{"formula": "hexagonal intermetallic HfAuGa", "sg": "P6₃mc", "xc": "r2SCAN", "magnetic moment per atom [μ_B/atom]": 0.00}
{"formula": "tetragonal intermetallic Zr₂Ag₂Al", "sg": "P4/mbm", "xc": "r2SCAN", "calculated density [g/cm3]": 7.13, "formation energy ΔEcp relative to the most competing phases [meV atom⁻¹]": 195, "energy of cohesion [eV/atom]": 4.22, "DOS at the Fermi level [per eV per atom]": 0.67}
{"formula": "PbCu2O4", "sg": "I41/a", "case": "(211) surface", "xc": "r2SCAN+U", "specific surface energy [J/m^2]": 1.05}
{"formula": "orthorhombic W₂Al₃Si (tungsten aluminum silicide)", "sg": "C222₁", "case": "(130) slab", "xc": "r2SCAN", "specific surface energy [J/m^2]": 2.10}
{"formula": "trigonal CaY₂ThTe₆ (calcium yttrium thorium telluride)", "sg": "P3̄1m", "xc": "r2SCAN+rVV10", "bulk elastic modulus [GPa]": 28}
{"formula": "tetragonal intermetallic Nb₅Bi₂", "sg": "I4/mmm", "xc": "r2SCAN", "bulk elastic modulus [GPa]": 60}
{"formula": "rhombohedral CaMgSn₂S₄ (calcium magnesium tin sulfide)", "sg": "R3̄m", "xc": "r2SCAN+rVV10", "formation energy [eV/atom]": -1.19}
{"formula": "Heusler Ru2TaGa", "sg": "Fm-3m", "case": "(331) surface", "xc": "r2SCAN+rVV10", "WF [eV]": 4.55}